Relaxed structures from a DFT study of these cases:
- W on Ga's site with added H near the interface of amorphous HfO2 on amorphous InGa3Zn2O8
- W on Ga's site near the interface of amorphous HfO2 on amorphous InGa3Zn2O8

They can include metastable forms and reference structures, such as a clean host or a free molecule. Learned potentials proposed many of the starting structures, and made any amorphous part.

A periodic cell (Ga29Hf40In10O160WZn20, charge +3), relaxed in r2SCAN:
260
Lattice="11 0 0 0 11 0 0 0 25.96" pbc="T T T"
O 6.36 8.404 0.052
Ga 0.924 4.965 0.165
O 0.662 1.453 0.45
Ga 1.88 9.411 0.571
O 4.587 5.786 0.738
O 4.433 10.976 0.651
O 0.637 8.075 0.825
Zn 4.889 1.887 0.946
O 3.507 8.493 0.916
O 10.336 5.901 0.951
In 9.757 2.463 1.06
O 7.75 9.978 1.403
O 1.902 5.616 1.652
O 7.273 5.884 1.737
Zn 7.352 0.875 1.818
Zn 7.167 7.974 1.829
In 9.834 9.836 1.919
Zn 5.778 4.596 2.029
O 1.061 10.399 1.952
O 3.244 1.989 2.086
Ga 4.606 9.796 2.108
Ga 1.457 1.337 2.183
O 6.269 2.652 2.156
Zn 2.738 3.868 2.284
Ga 0.554 6.838 2.301
In 3.535 6.826 2.448
O 9.135 7.796 2.403
O 9.425 0.902 2.502
O 8.969 3.721 2.518
O 0.871 3.157 2.577
Ga 8.999 5.594 2.564
O 5.338 8.109 2.846
O 5.842 0.085 3.047
O 1.755 7.894 3.233
O 4.194 4.778 3.286
O 3.407 10.198 3.458
Zn 7.617 2.942 3.616
O 10.697 5.798 3.581
Zn 4.119 1.059 3.659
Ga 1.572 9.725 3.732
O 1.22 0.76 4.082
Ga 0.406 4.161 4.075
O 10.327 9.656 4.099
O 8.281 6.001 4.337
In 10.121 0.835 4.54
Ga 6.779 10.639 4.546
In 9.102 7.921 4.564
O 3.701 6.892 4.72
Ga 5.554 7.839 4.705
O 7.163 8.877 4.753
O 8.051 0.965 4.978
O 10.344 2.988 5.056
Ga 3.696 5.001 5.084
O 3.713 2.023 5.215
O 6.76 3.529 5.175
O 1.866 4.65 5.184
O 1.703 9.379 5.599
Ga 7.366 5.166 5.662
O 6.007 6.389 5.724
Ga 2.818 7.997 5.9
In 1.975 1.232 6.022
O 5.888 0.212 6.071
Zn 5.192 2.775 6.141
O 4.598 8.662 6.326
O 10.841 0.333 6.584
O 9.758 7.835 6.563
Zn 0.009 9.313 6.554
Ga 7.504 1.152 6.785
O 4.277 4.439 6.764
Ga 10.465 3.286 6.859
Zn 1.662 5.164 7.114
Ga 4.709 10.327 7.128
O 1.135 2.62 7.323
O 10.749 5.019 7.345
O 3.035 0.028 7.445
O 8.1 5.18 7.388
O 2.104 7.14 7.354
Zn 5.639 7.15 7.404
O 9.114 2.264 7.646
O 6.353 2.285 7.655
Ga 9.533 6.371 7.666
O 8.307 10.712 7.722
Ga 9.934 0.547 8.25
O 7.106 7.682 8.511
O 0.231 9.735 8.618
Ga 4.333 4.398 8.687
In 7.749 3.551 8.794
O 4.534 6.502 8.837
Ga 7.43 9.433 8.759
O 5.689 10.263 8.751
Ga 2.024 10.356 8.845
O 2.476 4.801 8.922
Ga 2.857 7.212 9.042
Zn 1.758 2.72 9.096
O 3.883 2.585 9.248
Zn 5.492 1.445 9.344
O 9.927 6.922 9.434
O 3.213 9.065 9.425
O 6.031 4.502 9.575
Ga 10.247 8.688 9.882
O 1.815 0.776 9.994
O 9.904 0.885 10.101
O 7.223 1.843 10.128
In 6.2 6.551 10.249
O 8.593 9.531 10.233
Ga 4.707 9.741 10.379
O 0.62 3.548 10.547
O 1.901 6.81 10.544
O 8.764 4.222 10.683
Ga 1.838 4.94 10.729
O 4.739 0.427 11.017
Ga 8.251 0.566 11.054
Ga 9.382 5.967 11.053
Zn 0.457 0.107 11.167
O 5.804 8.549 11.171
In 3.271 1.847 11.281
O 0.425 9.024 11.284
O 7.876 6.897 11.45
Zn 7.192 3.302 11.628
O 3.13 3.898 11.649
O 4.873 6.118 11.812
In 10.168 2.835 12.011
O 10.868 6.26 12.109
Ga 7.593 8.62 12.29
O 3.106 8.84 12.34
W 1.56 7.857 12.391
O 7.363 10.524 12.363
O 8.268 1.84 12.523
Ga 4.433 4.632 12.677
O 10.744 0.775 12.766
O 5.836 3.417 12.937
Zn 4.908 7.67 12.863
O 2.583 0.87 12.952
O 2.153 6.219 12.962
O 9.206 8.486 13.277
O 0.942 3.283 13.358
O 9.561 4.264 13.524
Zn 9.981 10.124 13.622
Zn 3.603 10.346 13.648
Hf 0.43 5.172 13.772
O 6.669 7.945 13.824
Hf 6.954 0.804 13.999
O 0.972 8.409 13.96
Hf 1.173 1.47 14.3
O 4.326 4.85 14.537
Zn 8.642 7.267 14.691
O 4.165 7.7 14.698
O 5.4 10.312 14.67
O 5.244 1.695 15.055
Hf 5.939 3.643 15.099
O 8.214 10.767 15.055
O 7.698 2.46 15.165
O 0.068 10.793 15.154
O 10.331 2.215 15.307
O 10.116 5.902 15.329
O 7.311 5.13 15.433
O 1.684 5.487 15.38
O 2.676 10.617 15.359
Hf 9.119 3.954 15.541
Hf 5.85 8.474 15.632
O 2.267 2.354 15.69
Hf 3.561 6.21 15.817
Hf 9.486 0.725 16.257
Hf 4.389 0.45 16.418
O 7.702 7.877 16.365
Hf 1.191 9.57 16.407
O 2.313 7.726 16.731
O 10.66 8.073 16.731
Hf 0.508 6.22 16.902
O 5.411 3.961 17.001
O 0.03 4.051 16.989
O 5.176 6.858 16.96
O 4.858 9.529 17.172
Hf 1.881 3.154 17.391
O 8.518 4.381 17.509
O 10.547 10.449 17.544
Hf 6.929 5.683 17.611
O 5.86 1.022 17.754
O 2.314 5.152 17.884
Hf 9.011 8.592 17.864
O 2.387 10.267 17.882
O 9.35 1.835 17.96
O 3.515 1.933 17.967
O 8.089 10.345 18.218
Hf 3.524 8.378 18.433
O 0.982 1.854 18.605
O 8.138 6.944 18.737
Hf 5.301 2.934 18.791
Hf 10.043 3.671 18.808
O 10.767 5.911 18.804
O 1.627 7.867 19.195
Hf 10.012 0.443 19.318
O 6.029 4.951 19.255
Hf 6.652 0.272 19.52
Hf 2.708 0.625 19.454
O 3.872 6.722 19.563
O 10.003 8.593 19.649
O 7.007 2.315 19.787
Hf 1.776 5.876 19.852
O 3.595 9.683 20.019
O 4.724 1.125 20.11
O 8.825 4.593 20.089
O 0.813 4.049 20.168
O 0.804 10.848 20.195
O 9.936 2.227 20.448
O 4.205 3.584 20.375
Hf 9.429 6.522 20.43
O 8.448 0.16 20.59
Hf 0.775 8.896 20.726
Hf 4.784 5.477 21.024
O 6.266 9.857 20.996
O 2.393 1.748 21.18
O 0.351 6.838 21.314
Hf 7.748 3.391 21.371
O 8.154 7.746 21.417
Hf 0.606 2.513 21.521
O 2.705 5.753 21.634
O 6.631 4.991 21.88
Hf 4.456 9.151 21.866
Hf 4.28 2.147 22.02
O 5.356 7.274 22.003
Hf 8.169 9.697 21.985
O 2.348 8.542 22.075
O 10.299 9.559 22.09
O 9.075 5.572 22.362
O 4.272 0.066 22.534
O 6.305 2.254 22.494
O 4.265 4.095 22.856
Hf 7.257 6.702 22.944
O 8.784 2.859 23.015
O 0.552 3.621 23.144
Hf 1.721 6.849 23.072
O 0.462 1.058 23.257
O 7.266 8.732 23.595
O 8.732 10.841 23.645
Hf 9.681 4.489 23.945
Hf 10.749 10.282 23.887
O 0.448 8.313 24.011
O 4.316 8.997 24.027
O 3.234 1.823 24.056
Hf 7.188 2.216 24.419
O 3.18 6.413 24.378
O 0.382 5.883 24.488
O 5.872 6.002 24.476
Hf 3.987 10.944 24.563
O 6.128 0.357 24.662
Hf 1.327 2.266 24.691
O 8.625 6.505 24.657
Hf 4.216 4.526 24.756
O 1.948 10.423 25.002
O 8.094 3.935 25.142
Hf 7.54 10.02 25.251
O 5.494 3.046 25.377
Hf 10.272 7.436 25.409
Hf 4.703 7.519 25.362
O 10.748 3.577 25.55
O 2.406 3.905 25.538
O 9.667 9.453 25.592
Zn 7.287 5.539 25.828
O 8.225 1.281 25.953

A periodic cell (Ga29Hf40In10O160WZn20, net moment 1 μB), relaxed in r2SCAN:
260
Lattice="11 0 0 0 11 0 0 0 25.96" pbc="T T T"
Ga 0.894 4.892 0.178
O 0.632 1.4 0.444
Ga 1.849 9.345 0.536
O 4.389 10.934 0.628
O 4.562 5.726 0.734
O 0.636 7.983 0.76
Zn 4.849 1.841 0.94
O 3.486 8.441 0.89
In 9.701 2.421 1.032
O 10.293 5.824 0.954
O 7.703 9.943 1.339
O 1.869 5.557 1.652
O 7.237 5.834 1.716
Zn 7.307 0.828 1.765
Zn 7.139 7.932 1.783
In 9.791 9.822 1.864
O 1.017 10.336 1.897
O 3.213 1.95 2.073
O 6.247 2.591 2.131
Zn 5.762 4.543 2.063
Ga 4.57 9.749 2.083
Ga 1.426 1.298 2.163
Zn 2.716 3.822 2.345
Ga 0.503 6.785 2.274
O 9.121 7.779 2.309
In 3.495 6.784 2.43
O 9.363 0.866 2.464
O 8.905 3.65 2.51
Ga 8.955 5.514 2.538
O 0.837 3.129 2.555
O 5.313 8.067 2.805
O 5.797 0.034 3.005
O 1.7 7.851 3.183
O 4.18 4.756 3.289
O 3.356 10.157 3.412
Zn 7.578 2.829 3.641
O 10.637 5.759 3.567
Zn 4.093 1.006 3.653
Ga 1.516 9.676 3.682
O 1.169 0.716 4.019
O 10.293 9.633 4.036
Ga 0.385 4.135 4.064
O 8.198 5.995 4.265
In 10.065 0.811 4.503
In 9.072 7.894 4.48
Ga 6.736 10.604 4.512
O 3.651 6.896 4.676
Ga 5.513 7.816 4.68
O 7.132 8.84 4.696
O 7.987 0.955 4.95
O 10.305 2.96 5.018
O 6.635 3.546 5.103
O 1.852 4.65 5.129
Ga 3.689 5.018 5.093
O 3.657 2.008 5.171
O 1.672 9.354 5.544
Ga 7.304 5.152 5.603
O 5.915 6.342 5.7
Ga 2.79 7.984 5.901
O 5.818 0.178 6.009
In 1.935 1.15 5.968
Zn 5.105 2.77 6.144
O 4.576 8.635 6.296
O 9.78 7.778 6.433
O 10.779 0.327 6.514
Zn 10.973 9.295 6.488
Ga 7.414 1.053 6.794
Ga 10.435 3.219 6.83
O 4.158 4.426 6.804
Zn 1.664 5.068 7.106
Ga 4.673 10.296 7.134
O 1.167 2.642 7.232
O 10.733 4.953 7.306
O 8.081 5.171 7.305
O 2.094 7.082 7.321
Zn 5.613 7.156 7.393
O 2.979 10.978 7.391
O 9.073 2.216 7.6
O 6.294 2.264 7.605
Ga 9.545 6.346 7.551
O 8.214 10.657 7.781
Ga 9.864 0.475 8.201
O 7.131 7.671 8.423
O 0.23 9.71 8.481
In 7.685 3.532 8.686
O 5.612 10.367 8.715
Ga 4.298 4.433 8.761
Ga 2.045 10.207 8.82
O 4.56 6.461 8.865
Ga 7.247 9.421 8.942
Zn 1.83 2.41 8.962
O 2.419 4.984 8.998
Ga 2.823 7.09 9.039
O 3.855 2.623 9.213
Zn 5.406 1.345 9.344
O 10.113 6.905 9.278
O 3.299 8.956 9.311
O 6.049 4.522 9.647
Ga 10.381 8.678 9.807
O 1.899 0.612 9.953
O 9.868 0.871 10.036
O 7.12 1.921 10.098
In 6.298 6.612 10.207
O 8.706 9.404 10.204
O 8.832 4.136 10.468
O 1.088 2.998 10.668
Ga 9.529 5.844 10.747
O 1.942 6.913 10.668
Ga 4.511 9.667 10.669
Ga 1.75 4.794 10.772
O 6.177 8.796 10.796
O 4.66 0.467 11.023
Ga 8.275 0.858 11.048
Zn 0.433 0.228 11.134
O 0.566 9.217 11.141
In 3.179 1.942 11.293
O 8.13 6.864 11.286
Zn 7.133 3.466 11.492
O 3.325 4.082 11.572
O 0.076 5.225 11.584
Ga 7.862 8.772 11.846
In 10.258 3.087 12.01
O 5.143 6.531 11.967
O 3.373 9.017 12.105
W 1.655 7.957 12.285
O 7.611 10.68 12.359
O 8.299 2.102 12.487
Ga 4.467 4.984 12.627
O 10.824 1.053 12.751
O 5.989 3.917 12.897
O 2.615 0.946 13.032
O 0.06 7.409 12.998
O 2.454 6.334 13.102
Zn 9.724 10.437 13.285
O 1.095 3.565 13.426
Zn 5.847 7.552 13.365
O 9.605 4.467 13.615
O 7.632 8.147 13.586
Zn 3.265 10.201 13.632
Hf 0.416 5.465 13.771
Hf 7.098 0.983 14.086
Hf 1.236 1.769 14.225
O 2.049 8.545 14.317
O 4.451 5.241 14.52
O 5.279 1.985 14.699
Zn 8.532 6.908 14.739
Hf 3.268 6.882 14.94
O 8.618 10.952 14.887
Hf 5.993 3.93 15.001
O 4.95 8.049 14.96
O 7.742 2.623 15.153
O 0.489 0.017 15.338
O 10.468 2.374 15.28
O 5.993 10.674 15.314
O 7.414 5.31 15.422
O 1.71 5.574 15.412
O 10.187 5.963 15.486
O 3.248 10.512 15.536
Hf 9.237 4.031 15.632
O 2.564 2.274 15.693
Hf 9.786 0.778 16.218
Hf 4.477 0.94 16.206
Hf 1.503 9.491 16.219
O 7.857 7.778 16.374
Hf 6.165 8.949 16.48
O 2.615 7.645 16.752
O 10.94 8.11 16.752
O 5.556 4.029 16.979
O 0.075 4.051 17.03
Hf 0.71 6.23 17.049
Hf 1.918 3.111 17.378
O 8.528 4.406 17.544
O 5.409 7.28 17.548
O 5.959 1.267 17.616
O 10.218 10.374 17.63
Hf 6.901 5.771 17.693
Hf 9.147 8.518 17.83
O 9.406 1.842 17.922
O 4.959 9.822 17.948
O 7.547 9.824 17.872
O 2.248 10.112 17.932
O 3.558 1.981 18.009
O 2.278 4.979 18.074
O 1.001 1.759 18.534
Hf 3.664 8.184 18.492
Hf 5.387 2.958 18.761
Hf 10.023 3.689 18.829
O 8.229 6.899 18.774
O 10.762 5.806 18.858
O 1.654 7.626 19.105
Hf 6.445 0.031 19.243
Hf 10.111 0.474 19.327
O 6.077 4.919 19.33
Hf 2.726 0.509 19.388
O 10.128 8.457 19.623
O 3.853 6.588 19.745
O 6.981 2.17 19.788
O 4.687 0.955 20.046
Hf 1.79 5.722 19.957
O 0.756 3.94 20.245
O 8.823 4.554 20.165
O 3.3 9.517 20.157
O 0.82 10.837 20.235
O 8.392 10.857 20.168
O 4.286 3.482 20.412
Hf 9.476 6.5 20.45
O 9.871 2.166 20.497
Hf 0.95 8.822 20.613
O 6.184 9.763 20.949
O 2.398 1.696 21.131
Hf 4.796 5.364 21.135
Hf 7.714 3.266 21.314
O 0.413 6.798 21.316
O 8.114 7.698 21.366
Hf 0.594 2.395 21.547
O 2.685 5.591 21.756
Hf 8.127 9.644 21.84
O 6.68 4.905 21.941
Hf 4.417 9.061 21.888
Hf 4.277 2.039 21.979
O 10.302 9.524 21.964
O 5.352 7.192 22.055
O 2.322 8.441 22.179
O 9.152 5.635 22.415
O 6.294 2.146 22.485
O 4.244 10.986 22.524
O 4.291 3.984 22.882
Hf 7.273 6.662 22.944
O 8.755 2.822 22.992
Hf 1.669 6.762 23.097
O 0.446 0.982 23.248
O 0.535 3.536 23.153
O 7.269 8.694 23.524
O 8.694 10.786 23.515
Hf 10.688 10.19 23.777
Hf 9.663 4.427 23.93
O 3.202 1.749 24.042
O 0.336 8.224 23.965
O 4.309 8.935 24.03
Hf 7.153 2.17 24.396
O 3.154 6.349 24.405
O 0.342 5.815 24.518
O 5.846 5.929 24.469
O 6.098 0.307 24.643
Hf 3.95 10.881 24.553
Hf 1.304 2.195 24.691
O 8.56 6.451 24.692
Hf 4.189 4.465 24.768
O 1.929 10.344 24.963
O 8.088 3.865 25.148
Hf 7.518 9.969 25.177
O 5.474 2.99 25.375
Hf 4.686 7.447 25.353
Hf 10.212 7.383 25.409
O 10.722 3.513 25.54
O 2.376 3.835 25.527
O 9.627 9.415 25.529
Zn 7.236 5.449 25.821
O 8.222 1.208 25.881
O 6.359 8.344 25.948

A periodic cell (Ga29Hf40In10O160WZn20, charge +2, net moment 1 μB), relaxed in r2SCAN:
260
Lattice="11 0 0 0 11 0 0 0 25.96" pbc="T T T"
O 6.315 8.397 0.044
Ga 0.887 4.932 0.173
O 0.63 1.425 0.463
Ga 1.857 9.382 0.563
O 4.427 10.948 0.62
O 4.559 5.789 0.747
O 0.611 8.045 0.819
Zn 4.871 1.854 0.937
O 3.488 8.471 0.89
O 10.31 5.869 0.958
In 9.722 2.424 1.063
O 7.74 9.943 1.403
O 1.879 5.593 1.645
O 7.258 5.859 1.74
Zn 7.334 0.845 1.823
Zn 7.149 7.947 1.819
In 9.825 9.802 1.93
O 1.048 10.366 1.949
Zn 5.76 4.576 2.041
O 3.232 1.964 2.075
Ga 4.598 9.772 2.081
Ga 1.448 1.311 2.185
O 6.248 2.632 2.152
Zn 2.727 3.846 2.277
Ga 0.544 6.817 2.303
In 3.525 6.806 2.439
O 9.125 7.77 2.4
O 9.407 0.867 2.501
O 8.948 3.692 2.517
O 0.866 3.136 2.583
Ga 8.987 5.564 2.571
O 5.329 8.09 2.833
O 5.838 0.06 3.037
O 1.757 7.87 3.216
O 4.181 4.758 3.283
O 3.405 10.18 3.434
Zn 4.12 1.038 3.647
Zn 7.6 2.9 3.617
O 10.691 5.776 3.583
Ga 1.581 9.695 3.729
O 1.225 0.731 4.072
Ga 0.418 4.147 4.08
O 10.332 9.628 4.112
O 8.277 5.978 4.333
In 10.13 0.82 4.537
Ga 6.788 10.622 4.534
In 9.101 7.895 4.574
O 3.701 6.877 4.728
Ga 5.551 7.816 4.693
O 7.163 8.857 4.747
O 8.06 0.955 4.967
O 10.361 2.975 5.066
Ga 3.706 4.985 5.086
O 3.723 2.003 5.205
O 6.762 3.505 5.181
O 1.873 4.648 5.188
O 1.724 9.344 5.598
Ga 7.371 5.142 5.664
O 6.017 6.373 5.723
Ga 2.841 7.971 5.944
In 1.989 1.203 6.017
O 5.907 0.212 6.06
Zn 5.202 2.74 6.144
O 4.625 8.646 6.322
Zn 0.02 9.296 6.534
O 10.882 0.326 6.577
O 9.772 7.811 6.577
Ga 7.527 1.137 6.781
O 4.291 4.409 6.763
Ga 10.503 3.275 6.867
Zn 1.682 5.148 7.12
Ga 4.733 10.317 7.111
O 1.194 2.641 7.315
O 3.061 0.01 7.449
O 10.774 5.002 7.386
O 8.121 5.161 7.385
O 2.134 7.122 7.406
Zn 5.707 7.181 7.397
O 9.154 2.244 7.649
O 6.379 2.267 7.669
Ga 9.548 6.353 7.691
O 8.345 10.7 7.72
Ga 9.977 0.531 8.246
O 7.213 7.654 8.499
O 0.241 9.711 8.611
Ga 4.407 4.41 8.674
O 5.726 10.208 8.718
In 7.816 3.536 8.793
O 4.635 6.492 8.833
Ga 7.465 9.424 8.751
Ga 2.06 10.279 8.829
O 2.555 4.894 8.935
Zn 1.836 2.596 9.075
Ga 2.917 7.102 9.097
Zn 5.535 1.464 9.349
O 3.904 2.619 9.271
O 3.248 8.991 9.419
O 9.995 6.879 9.476
O 6.105 4.479 9.594
Ga 10.234 8.671 9.845
O 1.885 0.702 10
O 9.95 0.852 10.109
O 7.286 1.843 10.142
In 6.325 6.534 10.224
O 8.594 9.513 10.263
Ga 4.74 9.721 10.332
O 0.752 3.437 10.566
O 8.912 4.215 10.705
Ga 1.934 4.846 10.715
O 2.074 6.721 10.721
O 4.795 0.422 10.936
Zn 0.489 0.054 11.132
Ga 8.297 0.557 11.063
Ga 9.505 5.953 11.133
O 5.878 8.554 11.14
In 3.311 1.804 11.309
O 0.394 8.953 11.274
O 7.964 6.868 11.509
Zn 7.366 3.309 11.608
O 3.209 3.879 11.72
O 4.944 6.132 11.759
In 10.308 2.776 12.055
O 0.06 6.225 12.193
O 3.047 8.817 12.218
Ga 7.629 8.649 12.284
W 1.525 7.857 12.413
O 7.383 10.549 12.386
O 8.398 1.823 12.538
Ga 4.61 4.609 12.602
O 10.878 0.693 12.788
Zn 4.963 7.703 12.771
O 6.015 3.435 12.902
O 2.723 0.762 12.971
O 9.179 8.425 13.347
O 1.131 3.182 13.41
O 2.262 6.399 13.423
O 9.756 4.248 13.536
Zn 10.119 9.991 13.615
Zn 3.597 10.127 13.719
O 6.637 8.018 13.837
Hf 0.64 5.066 13.865
O 0.94 8.612 13.915
Hf 7.005 0.856 14
Hf 1.326 1.328 14.318
O 4.523 4.964 14.449
O 4.113 8.116 14.516
Zn 8.38 7.11 14.6
O 5.404 10.482 14.71
O 5.362 1.87 14.999
Hf 6.129 3.772 15.044
O 8.176 10.801 15.12
O 7.888 2.509 15.189
O 7.536 5.293 15.241
O 0.03 10.822 15.171
O 10.391 5.888 15.328
O 2.603 10.593 15.347
O 10.575 2.291 15.395
Hf 3.495 6.441 15.393
Hf 9.295 4.031 15.584
O 1.87 5.125 15.639
O 2.599 2.137 15.69
Hf 5.824 8.634 15.662
Hf 9.484 0.852 16.198
Hf 4.31 0.704 16.275
O 7.614 7.878 16.413
Hf 1.084 9.576 16.404
O 5.126 6.832 16.588
O 2.258 7.692 16.648
O 10.641 8.053 16.803
O 5.665 4 16.949
Hf 0.589 6.247 17.012
O 10.974 4.125 17.06
Hf 1.88 3.27 17.19
O 4.718 9.601 17.162
O 8.491 4.486 17.453
Hf 6.921 5.806 17.523
O 10.368 10.468 17.509
O 5.724 1.072 17.718
O 9.259 1.862 17.943
Hf 8.954 8.63 17.862
O 2.158 10.336 17.894
O 3.472 2.172 18.014
O 2.228 5.079 18.196
O 7.953 10.33 18.319
O 0.973 2.068 18.51
Hf 3.428 8.551 18.464
Hf 5.256 3.045 18.767
Hf 9.978 3.666 18.837
O 10.662 5.914 18.837
O 8.104 6.989 18.755
O 5.897 5.145 19.137
O 1.628 7.736 19.211
Hf 9.771 0.405 19.315
Hf 2.543 0.81 19.4
Hf 6.479 0.302 19.524
O 9.981 8.662 19.632
O 4.358 7.386 19.729
O 6.913 2.354 19.762
O 8.689 4.606 20.048
Hf 1.509 5.726 19.988
O 4.601 1.175 20.08
O 3.222 9.841 20.065
O 0.611 10.995 20.195
O 9.779 2.192 20.414
O 4.285 3.69 20.43
O 0.502 4.048 20.4
Hf 9.338 6.519 20.445
Hf 0.794 8.969 20.648
O 8.263 0.201 20.651
Hf 4.826 5.683 20.891
O 6.139 9.834 20.958
O 2.282 1.866 21.156
O 0.261 6.879 21.348
Hf 7.678 3.392 21.368
O 8.079 7.738 21.417
O 2.759 5.902 21.519
Hf 0.411 2.345 21.6
O 6.559 5.024 21.824
Hf 4.352 9.116 21.779
Hf 4.197 2.187 22.011
Hf 8.102 9.682 21.986
O 2.24 8.576 22.102
O 10.26 9.542 22.063
O 5.334 7.279 22.161
O 9.005 5.528 22.356
O 4.187 0.046 22.487
O 6.235 2.279 22.49
O 4.106 4.036 22.928
O 8.757 2.82 22.98
Hf 7.205 6.686 22.981
Hf 1.674 6.874 23.073
O 0.49 3.54 23.175
O 0.407 1.001 23.275
O 7.268 8.708 23.615
O 8.701 10.815 23.637
Hf 9.649 4.449 23.938
Hf 10.706 10.216 23.881
O 0.404 8.266 24.019
O 4.265 8.97 23.975
O 3.169 1.767 24.057
Hf 7.134 2.177 24.401
O 3.123 6.399 24.376
O 0.342 5.845 24.479
O 5.847 5.952 24.502
Hf 3.953 10.906 24.518
O 6.095 0.322 24.608
Hf 1.297 2.235 24.709
O 8.591 6.459 24.671
Hf 4.171 4.505 24.78
O 1.904 10.381 24.987
O 8.056 3.89 25.115
Hf 4.669 7.507 25.326
Hf 7.512 10.005 25.26
O 5.46 3.009 25.367
Hf 10.23 7.39 25.426
O 10.7 3.552 25.565
O 2.366 3.861 25.566
O 9.629 9.407 25.579
Zn 7.256 5.478 25.843
O 8.176 1.24 25.943
